Simulation summary

Crystal, Symmetry, System, Method, Remark, Result
one N2 molecule on free-standing monolayer h-BN with a six-atom hole (one ring) whose 6 rim atoms each carry one H, -, -, transition-state theory on r2SCAN+rVV10, "not checked against measurements; rough, by a factor of ten or more; no tunnelling", "log₁₀ of the per-pore translocation rate in s⁻¹ from gas at 25 °C and 1 bar -20.2; log10 of the permeation rate prefactor (s⁻¹ per pore, from the gas phase at 1 bar, 25 °C) 4.6; log₁₀ of the per-pore translocation rate in s⁻¹ from gas at 400 °C and 1 bar -5.8; log10 of the permeation rate prefactor (s⁻¹ per pore, from the gas phase at 1 bar, 400 °C) 5.2"
hydroxylated α-cristobalite SiO2(101) with 4.9 OH/nm² as single silanols, -, "ordered monolayer of the aminosilane C10H12F5NSi (O-H* + R-SiMe2(NMe2) → O-SiMe2R* + HNMe2, R = pentafluorophenyl), packing density 2.45 molecules/nm², 2 per supercell", r2SCAN+rVV10 on rev-vdW-DF2 geometries, this kind of calculation missed its lab check; such changes were mostly too negative, "surface-dipole contribution to the work function change on coating (vacuum-level step, no band bending) 0.19 eV"
isolated Ru adatom on Ru(0001) with in-surface Zr at a concentration of 1/4 ML, -, -, r2SCAN+rVV10, the added element's arrangement is assumed, "shortest interatomic distance to Ru at the equilibrium adsorption site (lowest in energy) 2.40 Å; adsorption height at the most stable site, measured from the clean surface's topmost atom 1.35 Å; Bader charge at the most stable site -0.34 e; unsigned Hirshfeld spin moment of the adatom in its ground-state adsorption site 0.88 μB"
the gas-phase dissociation AlMeCl2 → AlCl2 + CH3, -, -, PBE0-D3(BJ)//ωB97X-D3(BJ), not checked against measurements, bond dissociation energy (BDE) at 0 K 3.43 eV
product complex for the gas-phase silylation reaction NbI5 + Si2H6 → Nb(SiH3)I4 + SiH3I, -, calculated as a singlet, PW6B95-D3(BJ)//ωB97X-D3(BJ), not checked against measurements, enthalpy relative to the separated reactants at 298 K -16.0 kJ/mol
perovskite SrSnO3, -, "(001) film at +3% biaxial strain, space group Pnma, pseudocubic axes a ≤ b", PBEsol on r2SCAN+rVV10 geometries, this method missed its lab check, optical dielectric constant along the a axis 4.67; ε^∞_bb 4.67; optical permittivity ε∞ along c 4.54
non-crystalline SiBCN with 8 atom % H (represented by Si28B24N54C8H10), -, "reaction B-N + H2O → B-OH + H-N of one molecule with one B-N bond, single site chosen for low TS energy: bond length 1.46 Å, attacked B bound to 2 N and 1 C, leaving N bound to 1 B and 2 Si at 109° and 114° to the reacting bond", r2SCAN+rVV10, this method missed its lab check on reaction energies; the glass is a bond-switching model; this glass's gap and easiest reactions may be those of defects; the attacked bond doesn't fully break, Gibbs free energy of reaction at 25 °C with each gas at 1 bar -0.41 eV; Gibbs free energy of reaction at 400 °C with each gas at 1 bar 0.22 eV; Gibbs free energy of reaction at 900 °C with each gas at 1 bar 1.01 eV
otherwise hydrogen-terminated Si(110) surface, -, "band of the Si-H stretch of SiH bonded to three Si (mixed with the Ge-H stretch of GeH3 bonded to Si; 2 modes per cell) at the reacting site before the step GeH3* → GeH* + H2(g) (at two bonded surface atoms (Si-GeH3 and Si-H)), simulation cell of 1.3 nm²", DFT (PBEsol), -, average interatomic distance in the bonds that stretch 1.507 Å
vaporization of 1/2 Ga2Br6(s) as GaBr3(g), -, "molecular crystal, SG P21/c, 2 f.u./primitive cell", rev-vdW-DF2, "this method missed its lab check on differences between like compounds; probably too high, as the crystal has no thermal expansion or disorder; a very soft mode may overstate the entropy and pressure", "ΔS_sub(298 K, 1 bar) 175 J/(mol K)"
gas-phase reaction InH2(SMe) → InH2 + SMe, -, -, a collision-limit estimate on ωB97M-V//PBE0-D3(BJ), not checked against measurements, log10 of an upper bound on the high-pressure rate constant in s⁻¹ at 200 °C -16.0; log10 of an upper bound on the high-pressure rate constant in s⁻¹ at 300 °C -10.2; log10 of an upper bound on the high-pressure rate constant in s⁻¹ at 400 °C -6.1
clean α-Al2O3(0001), -, "Cl atom (in Cl4Nb; bonded to Nb, and to Al of the surface; one of 2 alike) of reacted NbCl5 (split into Cl4Nb (on Al and O) and Cl (on Al)), 0.73 nm⁻² coverage", PBEsol ΔSCF on r2SCAN+rVV10 geometries, not checked against measurements; other products may be lower, Cl 2p3/2 binding energy shift relative to the average over inequivalent Cl atoms bonded to Nb in gas-phase NbCl5 -1.34 eV
Ga on W's site in free-standing monolayer 2H-WSe2, -, -, hybrid DFT (HSE06), "the spin is unsure; such sites, shapes and spins missed their lab check", net magnetic moment from spin at q = +1 2 μB; net magnetic moment from spin at q = 0 3 μB; net magnetic moment from spin at q = -1 2 μB
"(001)-stacked superlattice of MgO and BeO, both in the sodium chloride structure", -, "P21 phase, 1/1 stacking of cation planes, no applied stress", r2SCAN+rVV10, not checked against measurements; the rock-salt cell is probably only metastable, oxygen character of the valence-band-edge states 0.94; relative contribution of O orbitals to the CB edge 0.50; relative contribution of Be orbitals to the CB edge 0.34; relative contribution of Mg orbitals to the CB edge 0.16
a-In2O3, -, "In atom (with a share of the trapped electrons; neighbours O at 2.10, 2.18, 2.19 and 2.25 Å; nearest metal In at 2.83 Å; 3.87 Å from the defect) at interstitial H (charge -1; as a hydroxyl; nearest metals In at 2.6 Å, In at 2.7 Å, In at 2.8 Å, In at 2.8 Å and In at 3.1 Å)", LAK on r2SCAN geometries, "such values missed their lab check, which had only other elements; a learned potential made the glass; it may ionize in a larger cell; metals trap two of the electrons, and in HSE06 such forms are almost never as stable as charge +1; includes a lasting rearrangement of the glass", QCC C_Q for In-115 -209 MHz; EFG tensor asymmetry 0.72
t-phase HfO2 (space group P42/nmc) with 3.12 cation% Y and 3.12 cation% Nb, -, "zero pressure, one Hf30YNbO64 SQS", DFT (PBEsol), the same calculation in r2SCAN+rVV10 missed its lab check; functionals disagree widely, "mean static dielectric constant at fixed strain 77.7; ε_min^S (static, smallest principal value) 19.0; middle eigenvalue of the static dielectric tensor at fixed strain 100.8; largest principal low-frequency dielectric constant, clamped (fixed strain) 113.5"
β-SiC, -, "Au atom occupying a Si lattice site, charge-neutral, N↑ − N↓ = 3", DFT (PBEsol), "from a small supercell, whose images affect the defect strongly", on-site IFC of Au (isotropic) 13.2 eV/Å²
the gas-phase ion-pair formation e⁻ + SiF2(NH2)2 → SiF(NH2)2⁺ + F⁻ + e⁻, -, -, r2SCAN-D4//ωB97X-D3(BJ), not checked against measurements, thermodynamic energy threshold E_thr at 0 K 10.05 eV
NiAl, #221, "unsupported 3.04-nm-thick nanosheet with (110) faces, made, 15 atomic planes, ordered array of 8.6 O adatoms per nm² on the upper surface", PBEsol on rescaled r2SCAN geometries, -, DOS(EF) normalised by the number of atoms in the conductor 0.421 states/(eV atom)
clean a-HfO2 surface, -, "reaction [C6H5N]H* + MoCl5 → [C6H5N]MoCl4* + HCl at a full inhibitor layer of aniline (bound by aniline → C6H6N* + H*; 1.7 per nm²), less one molecule per cell,, 1.19 nm² supercell, gas pressure 10 Pa", transition-state theory on optB88-vdW//r2SCAN+rVV10, not checked against measurements; an upper limit; one patch of a glass that a learned potential made; other bonds change too; the reference layer relaxed to a lower form; with estimated vibrations, "Arrhenius activation energy for desorption of the gaseous product at 400 °C 0.88 eV; lg(k_des/s⁻¹) for gaseous product desorption, T = 400 °C 7.9"
electron-induced dipolar dissociation of gaseous RuS3 into S⁻ and rearranged RuS2⁺, -, -, PBE0-D3(BJ)//ωB97X-D3(BJ), not checked against measurements; the double hybrid and the other functionals disagree, thermodynamic energy threshold E_thr at 0 K 9.45 eV
Si–N bond-breaking reaction between HCl and SiF3-NHSiH3 (silicon nitride in the cluster approximation) under aqueous conditions, -, "extra explicit H2O: 3, etchant: 1 mol/L, preassociated, mechanism: associative", ωB97M-V/SMD//B3LYP-D4, this method missed its lab check, G(product complex) − G(separated reactants) at 25 °C -25.3 kJ/mol
gas-phase dissociative ionization e⁻ + InCl3(NHMe2) → InCl3 + HNMe2⁺ + 2 e⁻, -, -, B2GP-PLYP-D3(BJ)//ωB97X-D3(BJ), not checked against measurements, thermodynamic energy threshold E_thr at 0 K 9.76 eV
splitting of SiH3OH* into co-products SiH3* and OH* on the (110) face of tungsten, -, -, r2SCAN+rVV10//rev-vdW-DF2, not checked against measurements, reaction energy with each species adsorbed separately -0.17 eV
amorphous oxide of In and Ga in the atomic ratio 3:1, -, "In atom (bonded to 6 O; 2.57 Å from the defect) at an O vacancy holding two H (charge +2; as one H on metal and a hydroxyl; the missing O was bonded to 3 In; nearest metals In at 1.8 Å, In at 2.2 Å, In at 2.3 Å, In at 3.7 Å and In at 3.7 Å)", DFT (r2SCAN), "not checked against measurements; a learned potential made the glass; without the cell's charged background, about 0.2 eV higher per unit of positive charge; with the core hole its sign may differ", "In 1s binding energy shift without final-state effects, relative to the In average in the defect-free film 0.19 eV; initial-state In 1s core-level binding energy shift relative to the same atom in the defect-free structure 0.49 eV"
"zinc- and zirconium-codoped wurtzite AlN, with 16.7% and 16.7% of cation sites occupied, respectively", -, "(0001) layer biaxially strained by -3%, one Al32Zn8Zr8N48 quasirandom cell, no configurational averaging", r2SCAN+rVV10, this method missed its lab check, kt^2 4.9 %
amorphous InGaZnO4 cooled from the melt at 3 K/ps, -, "Ga atom (bonded to 4 O at 1.82 to 1.88 Å), defect-free, melt-quenched sample 4", r2SCAN with semicore states, such values missed their lab check; a learned potential made the glass, gallium-71 quadrupolar coupling C_Q -16.0 MHz
"Co adatom on Co(1 ML)/Cu(111), pseudomorphic", -, -, DFT (PBEsol), not checked against measurements; the added element's arrangement is assumed, minimum activation energy for surface diffusion by hopping 0.127 eV
"Pca2₁ Hf0.5Zr0.5O2 with 6.25% Sc on cation sites, compensated by vacancies on 1.56% of O sites", -, "(001) film, -2% biaxial strain, Hf15Zr15Sc2O63 SQS cell, homogeneous polarization switching with polar and spacer layers interchanged", r2SCAN+rVV10, -, V/N_cation at the transition state 32.57 Å3; calculated band gap (at the transition state) 4.28 eV
P21/c monoclinic phase of Hf0.5Zr0.5O2 with Co dopants at 9.38% of cation sites and charge-neutralizing O vacancies at 4.69% of sites, -, "zero pressure, one Zr15Hf14Co3O61 SQS", r2SCAN+rVV10, -, "angle between the a and c axes of the monoclinic cell (β) 99.2 deg; V per cation 34.39 Å3; net spin magnetic moment of the simulation cell, parallel initial spins 9 μB"
"In at the Cu/TaN coincidence phase boundary, (111) plane of Cu against the Ta-terminated (0001) plane of WC-type TaN", -, "0.66 nm² of interface per solute atom, surface cell ratio 4:3, relative rotation 30°, residual TaN strain -0.6% / -0.6%", DFT (r2SCAN), "not checked against measurements; an idealized interface, with no sites tried inside the TaN; the host has moments that may be an artifact; the conductor would break within itself first", "solute free-surface segregation energy, TaN fracture surface vs bulk Cu substitutional site (negative if favourable) -1.15 eV"
the reaction cyclo[CCCH2CH2CCHCH2CH]* → cyclo[CCCH2CH2CCCH2CH]* + H* on Rh(211), -, -, harmonic transition-state theory on optB88-vdW//rev-vdW-DF2, the same calculation in rev-vdW-DF2 missed its lab check on barriers, "log10(k1/s⁻¹), forward step, T = 200 °C 10.0; log10(k1/s⁻¹), forward step, T = 300 °C 10.5; log10(k1/s⁻¹), forward step, T = 400 °C 10.9; log10 of the reverse reaction rate per site in s⁻¹ at unit coverages and 300 °C 4.5"
"amorphous WO3, OH coverage 4.1 nm⁻² (native WOx model)", -, "reaction Ru(tmm)(CO)3 → Ru(tmm)(CO)2* + CO (Ru(tmm)(CO)3 = tricarbonyl(trimethylenemethane)ruthenium), 1.46 nm² supercell, gas pressure 10 Pa", transition-state theory on optB88-vdW//r2SCAN+rVV10, r2SCAN+rVV10 missed its lab check on sticking probabilities; one patch of a glass that a learned potential made; with estimated vibrations, "log₁₀ of the net reaction rate per surface site (s⁻¹) at 150 °C, side reactions ignored -9.9; log₁₀ of the net reaction rate per surface site (s⁻¹) at 250 °C, side reactions ignored -8.1; log₁₀ of the net reaction rate per surface site (s⁻¹) at 350 °C, side reactions ignored -6.9; log₁₀ of the net reaction rate per surface site (s⁻¹) at 450 °C, side reactions ignored -6.0"